- MnFe6Ni (space group P4/mmm): MACE-MPA-0 (machine-learned potential) c44 129.3 GPa
- NiSi2 (space group Fm-3m): DFT (PBE) c44 68.71 GPa